Calculated properties

At the DFT (r2SCAN) level, cubic Cu₃NiSe₄ (P4̄3m) shows a nearest-neighbour bond length d(Ni–Se) of 2.29 angstrom and a nearest-neighbour bond length d(Cu–Se) of 2.37 angstrom.